Calculated properties

Calculations on a substitutional Br impurity at the Te site in BaTe2 (I4/mcm, #140) with r²SCAN+rVV10 with HSE06 band edges yield an emission width at 300 K (electron capture at charge 0) of 0.33 eV.
Calculations on a substitutional N impurity at the O site in SrCa(CO3)2 (Pmc21, #26) (4c site (0.21, 0.49, 0.04)) with r²SCAN with HSE06 band edges (remark: further charges may be stable) yield an emission width at 300 K (electron capture at charge 0) of 0.84 eV.
Calculations on a vacant Al site in Ag2GaAlO4 (P-3m1, #164) with r²SCAN with HSE06 band edges yield an emission width at 300 K (electron capture at charge -2) of 0.39 eV.
With r²SCAN with HSE06 band edges, we obtain for a substitutional Ti impurity at the Al site in Al2O3 (Pna21, #33) (Wyckoff position 4a (0.17, 0.03, 0)) an emission width at 300 K (hole capture at charge 0) of 0.80 eV.